Computed values

Within r²SCAN+U, AlCrSbO6 [P4_2nm, #102] is found to have a bulk over shear modulus of 2.12, a longitudinal sound speed of 8.34 km/s, a transverse sound speed of 4.49 km/s, a mean sound speed of 5.01 km/s, a Debye temperature of 694 K and a minimum lattice thermal conductivity of 2.1 W/(m K).